Calculated properties

harmonic transition-state theory on optB88-vdW//rev-vdW-DF2 gives the reaction Mo(N(CH3)2)4* → Mo(CH3NCH2)(N(CH3)2)3* + H* on Mo(110) precovered with 3.4 N(CH3)2 per nm² (periodic surface cell of 1.75 square nanometres) (remark: the same calculation in rev-vdW-DF2 missed its lab check on clean surfaces' barriers; the barrier may be too low, as DFT didn't follow the whole path; may be too fast, as any rise to the separated fragments isn't counted) a log10 of the forward rate constant in s⁻¹ (200 °C) of 11.3, a log10 of the forward rate constant in s⁻¹ (300 °C) of 11.6, a log10 of the forward rate constant in s⁻¹ (400 °C) of 11.8 and a log10 of the reaction probability per collision from the gas (300 °C, if the layer doesn't block it) of -4.2.
harmonic transition-state theory on RPBE//rev-vdW-DF2 gives the reaction Ru(C2H5)Cp(CO)2* → Ru(cyclo[CCHCHCHCH])(C2H5)(CO)2* + H* on Ru(10-15) precovered with 8.9 NH per nm² (periodic surface cell of 1.69 square nanometres) (remark: may be too fast, as any rise to the separated fragments isn't counted; the reactant is unbound in this method, so this means little) a log10 of the forward rate constant in s⁻¹ (200 °C) of 4.3, a log10 of the forward rate constant in s⁻¹ (300 °C) of 5.9 and a log10 of the forward rate constant in s⁻¹ (400 °C) of 7.1.
harmonic transition-state theory on RPBE//rev-vdW-DF2 gives the surface reaction NH₃* + O* ⟶ NH₂* + OH* on the Rh(111) slab (remark: a lower minimum lies just before the saddle) a log10 of the forward rate constant in s⁻¹ (200 °C, per site at unit coverages) of 1.9, a log10 of the forward rate constant in s⁻¹ (300 °C, per site at unit coverages) of 3.7 and a log10 of the forward rate constant in s⁻¹ (400 °C, per site at unit coverages) of 5.0.
harmonic transition-state theory on RPBE//rev-vdW-DF2 gives the reaction C6H6* → cyclo[CCHCHCHCHCH]* + H* on Mo/N-terminated β-Mo2N(001) a log10 of the forward rate constant in s⁻¹ (200 °C) of 1.8, a log10 of the forward rate constant in s⁻¹ (300 °C) of 3.8, a log10 of the forward rate constant in s⁻¹ (400 °C) of 5.2, a log10 of the backward rate constant in s⁻¹ (300 °C, per site at unit coverages) of 7.0 and a log10 of the reaction probability per collision from the gas (300 °C) of -5.4.
harmonic transition-state theory on RPBE//rev-vdW-DF2 gives loss of one I atom from adsorbed AlClI₂ to the surface, forming AlClI* and I*, on Al-terminated CuAl₂(001) (θ phase) a log10 of the forward rate constant in s⁻¹ (200 °C) of 10.7, a log10 of the forward rate constant in s⁻¹ (300 °C) of 11.0, a log10 of the forward rate constant in s⁻¹ (400 °C) of 11.3, a log10 of the backward rate constant in s⁻¹ (300 °C, per site at unit coverages) of 11.3 and a log10 of the reaction probability per collision from the gas (300 °C) of 0.0.
harmonic transition-state theory on r2SCAN+rVV10//rev-vdW-DF2 predicts that the fragmentation of adsorbed CH₂C(C)C(CH₂)CH₂ into CH₂CCH₂ and CH₂CC adspecies on Al-terminated RuAl(100) (remark: the same calculation in rev-vdW-DF2 missed its lab check on barriers) has a log10 of the forward rate constant in s⁻¹ (200 °C) of -2.6, a log10 of the forward rate constant in s⁻¹ (300 °C) of 0.3, a log10 of the forward rate constant in s⁻¹ (400 °C) of 2.3 and a log10 of the backward rate constant in s⁻¹ (300 °C, per site at unit coverages) of 5.9.
harmonic transition-state theory on rev-vdW-DF2 predicts that the reaction Ir(acac)(CO)2* → Ir(acac)(CO)* + CO* on Ir(111) precovered with 7.4 Si per nm² (1.61 nm² cell, acac: acetylacetonate) (remark: this method missed its lab check on clean surfaces' barriers; only an estimate, as no saddle converged; may be too fast, as any rise to the separated fragments isn't counted) has a log10 of the forward rate constant in s⁻¹ (200 °C) of 7.6, a log10 of the forward rate constant in s⁻¹ (300 °C) of 8.6, a log10 of the forward rate constant in s⁻¹ (400 °C) of 9.4 and a log10 of the reaction probability per collision from the gas (300 °C) of 0.0.
harmonic transition-state theory on rev-vdW-DF2 predicts that the bond scission of adsorbed SiHOH that gives OH* and SiH* on Si-terminated MoSi₂(112) with the tetragonal crystal structure (remark: this method missed its lab check on barriers) has a log10 of the forward rate constant in s⁻¹ (200 °C) of 8.6, a log10 of the forward rate constant in s⁻¹ (300 °C) of 9.2 and a log10 of the forward rate constant in s⁻¹ (400 °C) of 9.7.
harmonic transition-state theory on RPBE//rev-vdW-DF2 predicts that the reaction Sc(MeCp)2* → Sc(MeCp)* + (MeCp)* on Al/Sc-terminated Al3Sc(111) (remark: DFT didn't follow the whole path) has a log10 of the forward rate constant in s⁻¹ (200 °C) of 9.4, a log10 of the forward rate constant in s⁻¹ (300 °C) of 10.1, a log10 of the forward rate constant in s⁻¹ (400 °C) of 10.6 and a log10 of the backward rate constant in s⁻¹ (300 °C, per site at unit coverages) of 7.0.
harmonic transition-state theory on optB88-vdW//rev-vdW-DF2 gives Ta(CH₃C(CH₂)CH₃)I4(ad) → TaI₄(ad) + CH₃C(CH₂)CH₃(ad) on Al₃Ta(110) (Al-terminated) (remark: the same calculation in rev-vdW-DF2 missed its lab check on barriers; close to its periodic image, so may depend on the cell's size) a log10 of the forward rate constant in s⁻¹ (200 °C) of 10.7, a log10 of the forward rate constant in s⁻¹ (300 °C) of 11.1, a log10 of the forward rate constant in s⁻¹ (400 °C) of 11.4 and a log10 of the backward rate constant in s⁻¹ (300 °C, per site at unit coverages) of -0.2.
harmonic transition-state theory on r2SCAN+rVV10//rev-vdW-DF2 gives the TiI_ads → Ti_ads + I_ads step on Si-terminated TiSi₂(111) with the C54 structure (remark: the same calculation in rev-vdW-DF2 missed its lab check on barriers) a log10 of the forward rate constant in s⁻¹ (200 °C) of 3.3, a log10 of the forward rate constant in s⁻¹ (300 °C) of 4.9, a log10 of the forward rate constant in s⁻¹ (400 °C) of 6.0 and a log10 of the backward rate constant in s⁻¹ (300 °C, per site at unit coverages) of 12.1.